Simulation summary

With r²SCAN, we obtain for YSc₁₅SnSi₁₅O₅₆ (R-3c, #167) a cell volume per atom of 9 Å3/atom.

Calculations on In₂Ga₄O₉ (P-3c1, #165) with r²SCAN yield a cell volume per atom of 11 Å3/atom.

Calculations on Be₄BO₄N (R3m, #160) with r²SCAN yield a cell volume per atom of 7 Å3/atom.

With r²SCAN, we obtain for Ta₂AlC (P-3m1, #164) a cell volume per atom of 15 Å3/atom.

Calculations on RhPdAuIn₂ (Amm2, #38) with r²SCAN+rVV10 yield a cell volume per atom of 17 Å3/atom.

Calculations on Ta₂₀C₁₆N₄H (P1, #1) (spin-paired calculation) with r²SCAN yield a cell volume per atom of 11 Å3/atom.

With r²SCAN+rVV10, we obtain for YBi₂Te₄ (R-3m, #166) a cell volume per atom of 35 Å3/atom.

Calculations on HfCoPt6 (Fm-3m) with r²SCAN yield a cell volume per atom of 15 Å3/atom.